DFT results

orthorhombic ordered Si0.5Ge0.5 [No. 51]
functional: PET-OMAD-S (machine-learned potential)
lowest optical phonon at the zone centre (negative if imaginary): 92.61 cm⁻¹

ZrN [P63/mmc], -1.5% biaxial strain in the (0001) plane
functional: r2SCAN
lowest optical phonon at the zone centre (negative if imaginary): 184.2 cm⁻¹

LiBi [P4/mmm]
functional: PBEsol
lowest optical phonon at the zone centre (negative if imaginary): 189.5 cm⁻¹

K2TaSbO6 [Fm-3m]
functional: PBEsol
lowest optical phonon at the zone centre (negative if imaginary): 140.0 cm⁻¹
mean electronic relative permittivity: 4.555
long-wavelength refractive index (mean over directions): 2.134
birefringence (extraordinary less ordinary index): 0.000

rutile O2Ru
functional: WC
lowest optical phonon at the zone centre (negative if imaginary): 172.8 cm⁻¹

cubic GaHfZr2 [No. 225]
functional: PBE
lowest optical phonon at the zone centre (negative if imaginary): 109.2 cm⁻¹

orthorhombic Ba2O9SrTi3 [No. 38]
functional: MACE-MPA-0+D3(BJ) (machine-learned potential)
lowest optical phonon at the zone centre (negative if imaginary): -87.31 cm⁻¹

orthorhombic AlAs3Ga2 [No. 44], -2% biaxial strain in the (001) plane
functional: PET-OMAD-S+D3(BJ) (machine-learned potential)
lowest optical phonon at the zone centre (negative if imaginary): 65.49 cm⁻¹

TaHg3 [Pm-3m]
functional: PBE
lowest optical phonon at the zone centre (negative if imaginary): 62.39 cm⁻¹

B32 GaLi
functional: PET-OMAD-S (machine-learned potential)
lowest optical phonon at the zone centre (negative if imaginary): 171.1 cm⁻¹

rhombohedral BrFNa2 [No. 166], on the lattice of Na2FCl
functional: PBEsol
lowest optical phonon at the zone centre (negative if imaginary): 130.1 cm⁻¹
mean electronic relative permittivity: 2.675

hexagonal ordered Ta0.5Nb0.5N [No. 187]
functional: PBE
lowest optical phonon at the zone centre (negative if imaginary): 175.5 cm⁻¹

ZnGeN2 [R3m], at 10 GPa
functional: PET-OMat-S (machine-learned potential)
lowest optical phonon at the zone centre (negative if imaginary): 117.3 cm⁻¹

cubic Mg2Pb [No. 225], +0.75% biaxial strain in the (001) plane
functional: EAM (force field)
lowest optical phonon at the zone centre (negative if imaginary): 155.1 cm⁻¹

tetragonal CNSc2 [No. 123]
functional: PBE
lowest optical phonon at the zone centre (negative if imaginary): 236.1 cm⁻¹

cubic ordered ZnTe0.75Se0.25 [No. 215]
functional: LDA
lowest optical phonon at the zone centre (negative if imaginary): 53.27 cm⁻¹
birefringence (extraordinary less ordinary index): 0.000